First-principles data

Task: estimate the harmonic transition-state theory on r2SCAN+rVV10//rev-vdW-DF2 result for the formation of Al(CH3CH(CH2)CH3)* and acac* from Al(CH3CH(CH2)CH3)(acac)* on the Al/Co-terminated (110) facet of CoAl (acac: acetylacetonate) (remark: the same calculation in rev-vdW-DF2 missed its lab check on barriers; the saddle has no imaginary mode on a rigid slab; DFT didn't follow the whole path; the slab's lower magnetic state isn't used).
Answer: log10 of the reverse rate constant in s⁻¹ at 300 °C, per site at unit coverages 9.0

Task: estimate the harmonic transition-state theory on RPBE//rev-vdW-DF2 result for the reaction Ti(CH3CH(CH2)CH3)F3* + H* → TiF3* + CH3CH(CH3)CH3* on Al-terminated γ-TiAl(110) (remark: may include the slab's own magnetism; a much lower path may exist).
Answer: log10 of the reverse rate constant in s⁻¹ at 300 °C, per site at unit coverages 3.1